Computed values

crystal & symmetry & system & method & result \\
\hline
Sc6Sn2N & Fm-3m & (111) surface, 20.5 Å film & r2SCAN meta-GGA & E$_{vac}$ − E$_F$ 3.83 eV \\
V$_4$GaSiN$_2$ & #187 & substitutional In on the vanadium site (In$_{V}$) (site 1 of 2), substitution level 1/16 & r2SCAN meta-GGA & density of electronic states g(E) within roughly 0.4 eV on either side of the Fermi level 0.699 states/eV per atom \\
B4AsP3 & P-43m & - & r2SCAN meta-GGA & theoretical VBM–CBM gap 1.39 eV \\
NbCo$_4$Ni & #216 & substitutional W on the Nb site (W$_{Nb}$), substitution level 1/4 & r2SCAN meta-GGA & a 6.584 Å; average of the 16 shortest interatomic distances from the doping site 2.732 Å; volume change per atom -0.775 % \\